{"formula": "Cu2TlInSe2S2", "sg": "P-4", "case": "superlattice, 2/2 stacking", "xc": "PET-OMat-S (machine-learned potential)", "bulk modulus K [GPa]": 53}
{"formula": "Cu3TeSe", "sg": "P4mm", "case": "superlattice, 1/1 stacking", "xc": "PET-OMat-S (machine-learned potential)", "bulk modulus K [GPa]": 70}
{"formula": "Nb2PSbS2", "sg": "Cm", "xc": "PET-OMAD-S (machine-learned potential)", "bulk modulus K [GPa]": 85}
{"formula": "TiNbRu4Al2", "sg": "P4/mmm", "case": "1 + 1 superlattice", "xc": "SevenNet-0 (machine-learned potential)", "bulk modulus K [GPa]": 215}
{"formula": "AlInMnNi", "sg": "P4mm", "case": "superlattice, 1/1 stacking", "xc": "PET-OMat-S (machine-learned potential)", "bulk modulus K [GPa]": 104}
{"formula": "CuRuRhNiAl4", "sg": "Pm", "case": "2 + 2 superlattice", "xc": "PET-OMat-S (machine-learned potential)", "bulk modulus K [GPa]": 162}
{"formula": "Y2MnNiO6", "sg": "P-3m1", "case": "superlattice, 2/2 stacking", "xc": "PET-OMat-S (machine-learned potential)", "bulk modulus K [GPa]": 145}
{"formula": "LaBiTe2F2", "sg": "P3m1", "case": "superlattice, 1/1 stacking", "xc": "DFT (PBEsol)", "bulk modulus K [GPa]": 47}
{"formula": "B3 AlP", "xc": "GFN1-xTB (tight binding)", "bulk modulus K [GPa]": 69, "experimental value": "bulk modulus 95 GPa"}
{"formula": "Fe2PtB3", "sg": "Cmcm", "xc": "MACE-MPA-0 (machine-learned potential)", "remark": "not the ground state; doubtful: it relaxed to a cell whose proportions differ from the given one's by over 8%", "bulk modulus K [GPa]": 241}
{"formula": "CoNiSi2Ge2", "sg": "P4mm", "case": "superlattice, 1/1 stacking", "xc": "PET-OMat-S (machine-learned potential)", "bulk modulus K [GPa]": 131}
{"formula": "Ti2FeNiSn2", "sg": "P-4m2", "case": "1 + 1 superlattice", "xc": "PET-OMat-S (machine-learned potential)", "bulk modulus K [GPa]": 113}
{"formula": "CoNiGeSi", "sg": "Pmn2_1", "case": "superlattice, 2/2 stacking", "xc": "PET-OMat-S (machine-learned potential)", "bulk modulus K [GPa]": 159}
{"formula": "MnFeCo2Ni2", "sg": "P4mm", "case": "superlattice, 1/1 stacking", "xc": "PET-OMat-S (machine-learned potential)", "bulk modulus K [GPa]": 88}
{"formula": "Hf6AlSn", "sg": "Pm-3", "xc": "PET-OMat-S (machine-learned potential)", "bulk modulus K [GPa]": 106}
{"formula": "AgCu3Ni2AlSn", "sg": "Pmm2", "case": "superlattice, 1/1 stacking", "xc": "SevenNet-l3i5 (machine-learned potential)", "bulk modulus K [GPa]": 127}
{"formula": "ThGeTe", "sg": "I4/mmm", "xc": "DFT (PBEsol)", "bulk modulus K [GPa]": 85}
{"formula": "OsAsP", "sg": "P21212", "case": "2 + 2 superlattice", "xc": "DFT (PBEsol)", "bulk modulus K [GPa]": 205}
{"formula": "Mn2Fe2Pt2CoNi", "sg": "Pm", "case": "superlattice, 1/1 stacking", "xc": "MACE-MPA-0 (machine-learned potential)", "bulk modulus K [GPa]": 139}
{"formula": "SnGe3Se4", "sg": "Cm", "xc": "PET-OMat-S (machine-learned potential)", "bulk modulus K [GPa]": 32}
{"formula": "TiSnSi2Ge4", "sg": "P-42m", "case": "superlattice, 1/1 stacking", "xc": "PET-MAD-S 1.6 (machine-learned potential)", "bulk modulus K [GPa]": 66}
{"formula": "WMoSe2S2", "sg": "P-6m2", "case": "superlattice, 2/2 stacking", "xc": "GFN1-xTB (tight binding)", "remark": "doubtful: it relaxed to a cell whose proportions differ from the given one's by over 8%", "bulk modulus K [GPa]": 56}
{"formula": "K2SnGeSb2", "sg": "P3m1", "case": "2 + 2 superlattice", "xc": "DFT (PBEsol)", "bulk modulus K [GPa]": 25}
{"formula": "Li2MgAg", "sg": "Pmma", "case": "superlattice, 2/2 stacking", "xc": "SevenNet-0 (machine-learned potential)", "bulk modulus K [GPa]": 32}
{"formula": "Cd2PCl", "sg": "P3m1", "xc": "PET-MAD-S 1.6 (machine-learned potential)", "bulk modulus K [GPa]": 33}
{"formula": "AuCuPd", "sg": "P2/c", "case": "superlattice, 2/2 stacking", "xc": "EAM (force field)", "bulk modulus K [GPa]": 162}
{"formula": "Ga3AlP2Sb2", "sg": "Cm", "xc": "PET-OMat-S (machine-learned potential)", "bulk modulus K [GPa]": 56}
{"formula": "ZrTiCl8", "sg": "P2", "case": "superlattice, 1/1 stacking", "xc": "MACE-MPA-0+D3(BJ) (machine-learned potential)", "bulk modulus K [GPa]": 15}
{"formula": "BaSrCuO2Br", "sg": "R-3m", "case": "superlattice, 2/2 stacking", "xc": "MACE-MPA-0+D3(BJ) (machine-learned potential)", "bulk modulus K [GPa]": 44}
{"formula": "Be4IBr6Cl", "sg": "Pm", "case": "superlattice, 1/1 stacking", "xc": "PET-OMat-S+D3(BJ) (machine-learned potential)", "bulk modulus K [GPa]": 10}
{"formula": "Mg2CdZnSe2S2", "sg": "C2/m", "case": "2 + 2 superlattice", "xc": "MACE-MPA-0+D3(BJ) (machine-learned potential)", "bulk modulus K [GPa]": 74}
{"formula": "Cd2Pb2SSeTe2", "sg": "P1", "case": "superlattice, 2/2 stacking", "xc": "MACE-MPA-0 (machine-learned potential)", "bulk modulus K [GPa]": 26}